Q: What does r2SCAN give for VCu3Se2S2 (Cmm2, No. 35) (at T = 300 K)?
A: The κ_L is 8.4 W/m-K, the lattice thermal conductivity without isotope scattering is 8.6 W/m-K, the lattice thermal conductivity including grain-boundary scattering (100 nm grains) is 4.0 W/m-K, the lattice heat diffusivity is 4.6 mm²/s, the isochoric heat capacity per unit volume is 1.83 MJ/(m³ K) and the anharmonic phonon linewidth as a percentage of phonon frequency (weighted by heat capacity) is 1.3.

Task: estimate the r2SCAN result for Li4P2O7 (P-1, No. 2).
Answer: average self-force constant of Li 79 N/m, average self-force constant of P 1045 N/m and average self-force constant of O 364 N/m

Q: What does r2SCAN with spin–orbit coupling give for holes in CaBaGe (Pnma, No. 62) (remark: The undoped crystal's own electrons and holes change the coefficient by 10 μV/K or more up to 10¹⁹ per cm³ at 600 K and up to 10²⁰ at 900 K, and the second set's often at heavier doping and lower temperature too. Those values, of which some even have their sign reversed, hang on the gap, and on giving electrons and holes the same relaxation time. r2SCAN usually makes a gap too narrow. HSE06 gives these bands a gap of 0.68 eV)?
A: The Seebeck coefficient at 300 K and a carrier concentration of 1e+18 cm⁻³ is 547 μV K⁻¹, the Seebeck coefficient at 300 K and a carrier concentration of 1e+19 cm⁻³ is 351 μV K⁻¹, the Seebeck coefficient at 300 K and a carrier concentration of 1e+20 cm⁻³ is 167 μV K⁻¹ and the Seebeck coefficient at 300 K and a carrier concentration of 1e+21 cm⁻³ is 53 μV K⁻¹.

Q: What does HSE06 with spin–orbit coupling give for electrons in Lu3BiO3 (C2/m)?
A: The maximum PF/τ at 300 K is 11 ×10¹⁰ W/(m K² s), the maximum PF/τ at 600 K is 17 ×10¹⁰ W/(m K² s) and the maximum PF/τ at 900 K is 22 ×10¹⁰ W/(m K² s).